Calculated properties

NiSi in Pnma, (100) surface, MnP-type structure, axes b < a < c, 15.3 Å slab, cut between atomic planes 0.87 Å apart, with Ni outermost on one side and Si on the other, reconstructed in a cell of 5.56 × 6.69 Å, on the side cut with Si outermost, for the Si atom 0.69 Å below the outermost atom by DFT-r2SCAN (remark: r2SCAN probably overstates the clean faces' magnetism) → Bader effective charge Q 0.00 e, d_min(Si-Ni) 2.305 Å